formula; symmetry; method; remark; result
GeI₂Sc₂; R3̄m; r²SCAN+rVV10; -; volume 28.2 Å³/atom
NaNbO₂; P6₃/mmc; r²SCAN+rVV10 with independent particles and HSE06's gap, where absorption reaches 1 per μm; by direct transitions alone, 0.29 eV above the indirect gap; photon energy at which absorption reaches 1 per μm 2.58 eV